DFT results

1. TaNi4Ga (C2/m), (100) surface plane, 8.5 Å film: r2SCAN E_surf 1.97 J m⁻²
2. Ru3B (Cmcm), (110) surface, 8.0 Å film: PET-OMAD-S (machine-learned potential) E_surf 3.52 J m⁻²
3. LaSnSe (P4/nmm), (100) surface plane, 8.4 Å film: r2SCAN+SOC E_surf 0.85 J m⁻²
4. Ba2IrO4 (I4/mmm), (100) surface plane, 10.0 Å film: r2SCAN E_surf 1.06 J m⁻²
5. Y2ScIn3Se6 (C2/m), (010) surface plane, 12.0 Å film: r2SCAN E_surf 0.64 J m⁻²
6. Ca4Ga2Al (R-3m), (10-11) surface plane, 8.7 Å film: PBEsol E_surf 0.88 J m⁻²
7. CrIrNi (P2_1/m), (010) surface plane, 10.4 Å film: PBEsol E_surf 2.76 J m⁻²
8. MgAg3ZnGa (P21/m), (100) surface, 22.2 Å film: r2SCAN E_surf 1.01 J m⁻²
9. Ta3Mo (C2/m), (100) surface plane, 9.2 Å film: HSE06 (remark: doubtful: it includes the strain energy of another functional's geometry) E_surf 2.75 J m⁻²
10. ordered AlP0.6As0.4 (Cm), (010) surface plane, 5.9 Å film: HISS (remark: doubtful: it includes the strain energy of another functional's geometry) E_surf 1.06 J m⁻²
11. Ti2Rh (I4/mmm), (001) surface, 4.8 Å film: vdW-DF-C09 (remark: doubtful: it includes the strain energy of another functional's geometry) E_surf 3.08 J m⁻²
12. LaCoC2 (Amm2), (110) surface plane, 11.8 Å film: r2SCAN E_surf 1.36 J m⁻²
13. MoPt5 (P-62m), (10-10) surface plane, 8.3 Å film: HSE06 (remark: doubtful: it includes the strain energy of another functional's geometry) E_surf 2.10 J m⁻²
14. Zr4WZn3 (P4/mmm), (110) surface plane, 7.1 Å film: PBEsol E_surf 1.94 J m⁻²
15. SrLa4Se5 (I4/mmm), (110) surface plane, 12.1 Å film: PET-OMat-S (machine-learned potential) E_surf 0.43 J m⁻²
16. TiAl (R-3m), (0001) surface, 9.1 Å film: r2SCAN E_surf 0.72 J m⁻²
17. MgLaY (I4mm), (100) surface, 5.6 Å film: HSE06 (remark: doubtful: it includes the strain energy of another functional's geometry) E_surf 0.86 J m⁻²
18. ZrAuIn (P6_3mc), (11-20) surface plane, 9.1 Å film: r2SCAN+SOC (remark: doubtful: it includes the strain energy of another functional's geometry) E_surf 1.64 J m⁻²
19. ordered GaP0.2As0.8 (I-4m2), (100) surface plane, 7.9 Å film: HSE06 E_surf 0.68 J m⁻²
20. ordered PbSe0.5Te0.5 (C2/m), (010) surface plane, 4.4 Å film: HSE06 E_surf 0.17 J m⁻²
21. K2HgCl4 (C2/m), (010) surface plane, 6.2 Å film: WC (remark: doubtful: it includes the strain energy of another functional's geometry) E_surf 0.25 J m⁻²
22. Ru4Ir5 (I4/mmm), (110) surface plane, 11.4 Å film: r2SCAN+SOC E_surf 3.47 J m⁻²
23. MnFe8 (I4/mmm), (110) surface plane, 11.8 Å film: HSE06 (remark: doubtful: it includes the strain energy of another functional's geometry) E_surf 2.23 J m⁻²
24. SrAuAg (P-6m2), (11-20) surface plane, 9.4 Å film: r2SCAN E_surf 0.81 J m⁻²
25. Fe4PtNi (Pmmm), (110) surface, 6.2 Å film: LDA (remark: doubtful: it includes the strain energy of another functional's geometry) E_surf 2.77 J m⁻²
26. Sc2Zr3N4 (P-3m1), (10-10) surface, 11.1 Å film: LDA (remark: doubtful: it includes the strain energy of another functional's geometry) E_surf 2.86 J m⁻²
27. tetragonal FeSi2, (101) surface plane, 4.8 Å film: MACE-MPA-0 (machine-learned potential) (remark: doubtful) E_surf 1.46 J m⁻²
28. SrMgPdAg (R3m), (11-20) surface plane, 4.6 Å film: SevenNet-l3i5 (machine-learned potential) E_surf 0.56 J m⁻²
29. GaAl3As3Sb (P3m1), (11-20) surface plane, 6.1 Å film: HSE06 E_surf 0.64 J m⁻²
30. Ru2CoNi2Al5 (P4/mmm), (110) surface plane, 8.3 Å film: HSE06 (remark: doubtful: it includes the strain energy of another functional's geometry) E_surf 2.09 J m⁻²
31. Mg2CdZn2Se5 (I-4m2), (100) surface plane, 6.2 Å film: PET-OMat-S (machine-learned potential) E_surf 0.37 J m⁻²
32. Ta2RuNiSn2 (I-42d), (110) surface, 8.6 Å film: r2SCAN E_surf 2.14 J m⁻²